Simulation summary

r²SCAN predicts that Li2Tl2In (I4/mmm, #139) has a share of sunlight that a flat surface absorbs of 22 %, a plasmonic quality −ε1/ε2 at 250 nm of 1.62, a reflectance at 250 nm of 64 % and a transmittance of daylight through a film 10 nm thick of 14 %.